trigonal HfSSe [P3m1, no. 156], +0.5% equibiaxial strain in (0001); GW (G₀W₀@PBE); theoretical band gap: 1.38 eV
monoclinic Ti4W3IrSi8 [Pm, no. 6], 4 GPa; DFT (LDA); theoretical band gap: 0.00 eV
rutile-type ZrO2 [P4_2/mnm, no. 136]; HSE06@PBE; theoretical band gap: 5.59 eV; vs experiment: ZrO2 (phase not stated): band gap 5.8 eV (gate oxide)
monoclinic Sb4O3S3 [C2, no. 5]; PBE+D3; theoretical band gap: 1.34 eV
hexagonal YLaCl6 [P-6, no. 174], ε_biax = +3% in the (0001) plane, all other strains zero; HSE03; theoretical band gap: 5.19 eV
rhombohedral ordered In0.2Ga0.8As [R3m, no. 160]; PBE+D3; theoretical band gap: 0.00 eV; vs experiment: In0.2Ga0.8As (alloy, F-43m): band gap 1.13 eV (film, 300 K, direct, epitaxial single crystal on (100) GaAs, n = 1e17 to 1e18 cm-3, electroreflectance)
trigonal AlBN2 [P3m1, no. 156]; HSE06@PBE; theoretical band gap: 5.58 eV
orthorhombic ZnGeO2 [Cmc2_1, no. 36], with the lattice vectors of SnGeO2; rev-vdW-DF2; theoretical band gap: 0.95 eV
InGa3TeSe3 [P3m1], -0.8% biaxial strain in the (0001) plane; PBE0@PBE; theoretical band gap: 1.84 eV
orthorhombic Sb3N5 [Cmcm, no. 63], ε_[001] = +2.4%, uniaxial; AM05; theoretical band gap: 0.00 eV
wurtzite CuI [P6_3mc, no. 186]; PBE0; theoretical band gap: 2.90 eV; vs experiment: CuI (F-43m): band gap 2.95 eV (298 K)
GeSiO4 [P63], -1.5% biaxial strain in the (0001) plane; DFT-PBEsol; theoretical band gap: 4.36 eV